{"formula": "hydroxylated h-La2O3(0001) with 10.0 OH/nm²", "case": "reaction O-TiCl3* + H2O → O-TiCl2(OH)* + HCl (co-reactant's ligand exchange; following O-H* + TiCl4 → O-TiCl3* + HCl; the grafted Ti is bonded to one O and two OH of the surface), surface cell area 1.20 nm²", "xc": "transition-state theory on RPBE//r²SCAN+rVV10", "remark": "r2SCAN+rVV10 missed its lab check on barriers; the barrier may be largely the molecule's release from another site", "log10[k(400 °C)/s⁻¹], starting from the adsorbed state": 8.0}
{"formula": "a free-standing (001) film of 6 cation layers cut from monoclinic (P21/c) Hf0.5Zr0.5O2", "case": "Hf and Zr in alternate planes, 2×1 cell, bare, doped with 1 Be for Hf and 1 O vacancy per 53 Å² cell, dopants in the outermost cation layer at the face with the lower vacuum level before doping", "xc": "r²SCAN+rVV10", "remark": "not checked against measurements", "dopant-induced mean bond-vector change of cation layer 1 (layers counted from the face with the higher vacuum level prior to doping) [Å]": 0.00, "dopant-induced mean bond-vector change of cation layer 2 (layers counted from the face with the higher vacuum level prior to doping) [Å]": 0.01, "dopant-induced mean bond-vector change of cation layer 3 (layers counted from the face with the higher vacuum level prior to doping) [Å]": 0.01, "dopant-induced mean bond-vector change of cation layer 4 (layers counted from the face with the higher vacuum level prior to doping) [Å]": 0.03, "dopant-induced mean bond-vector change of cation layer 5 (layers counted from the face with the higher vacuum level prior to doping) [Å]": 0.15, "dopant-induced mean bond-vector change of cation layer 6 (layers counted from the face with the higher vacuum level prior to doping) [Å]": 0.55}
{"formula": "adsorbed MoOCl4 on Mo(321) with preadsorbed Si at 5.4 atoms/nm²", "case": "1.11 nm² surface supercell", "xc": "rev-vdW-DF2", "remark": "it may split as it lands", "r(Mo–O) within the adsorbate [Å]": 2.05}
{"formula": "CoCl2 adsorbed on Co/Si-terminated CoSi(100) precovered with 8.5 Cl per nm²", "case": "1.17 nm² cell", "xc": "rev-vdW-DF2", "remark": "this method missed its lab check on clean surfaces; the surface itself rearranges; the layer rearranges into a higher form than its reference, and a lower one may exist; an adsorbed state may be short-lived", "E_ads (negative if bound) [eV]": -0.89, "ΔE_ads relative to the clean surface (positive = weaker adsorption) [eV]": 3.08}
{"formula": "amorphous In-Ga-Zn oxide (In:Ga:Zn = 5:1:6)", "case": "In atom (with a share of the trapped electrons; neighbours O at 2.13, 2.24, 2.32 and 2.38 Å; nearest metal In at 2.84 Å; 3.28 Å from the defect) at interstitial H (charge -1; as a hydroxyl; nearest metals In at 2.7 Å, Zn at 2.7 Å, Ga at 2.8 Å, Zn at 2.8 Å and Zn at 3.3 Å)", "xc": "r²SCAN", "remark": "such values missed their lab check, which had only other elements; a learned potential made the glass; it may ionize in a larger cell; metals trap two of the electrons, and in HSE06 such forms are almost never as stable as charge +1", "¹¹⁵In quadrupolar coupling constant C_Q [MHz]": -304, "EFG asymmetry parameter η": 0.44}
{"formula": "wurtzite ZnO", "case": "point defect Sr(Zn), uncharged defects, mean over crystal directions", "xc": "r²SCAN + T-matrix and Boltzmann transport", "remark": "this method missed its lab check", "300 K lattice thermal conductivity at a defect density of 1E17 cm-3 [W/m-K]": 48.0, "κ_lat(300 K) at a defect concentration of 1×10¹⁸ cm⁻³ [W/m-K]": 47.4, "k_L (300 K, defect conc. 1e19 cm⁻³) [W/m-K]": 43.0, "300 K lattice thermal conductivity at a defect density of 1E20 cm-3 [W/m-K]": 29.7, "lattice thermal conductivity (LTC) with 1 × 10^21 defects/cm^3 at T = 300 K [W/m-K]": 13.0}
{"formula": "interstitial oxygen near the interface between amorphous Al2O3 and the underlying amorphous InGaZn4O7", "case": "distance to interface 2 = 6.4 Å, in a-InGaZn4O7, CN(In) = 3 at q = 0, CN(In) = 3 at q = -2", "xc": "TASK", "remark": "one site in one model; shallow levels aren't counted; includes a wider rearrangement of the stack; the defect moves or rebonds away from this site; its depth differs with its charge", "preferred charge state for a Fermi level at the valence band top of amorphous InGaZn4O7 [e]": 0.00, "defect charge state with the Fermi level at the conduction band edge of amorphous InGaZn4O7 [e]": -2}
{"formula": "(110)-oriented silicon with hydrogen surface termination outside the reaction site", "case": "band of the bend of SiH bonded to three Si (4 modes per cell) beside the reacting site before the step Si2H6(g) → SiH3* + SiH3* (at two bonded surface atoms (bare Ge and bare Ge)), 1.3 nm² supercell", "xc": "PBEsol", "remark": "not checked against measurements; rough, from few k-points", "infrared intensity per cell, sum of the two in-plane polarizations [km/mol]": 1100}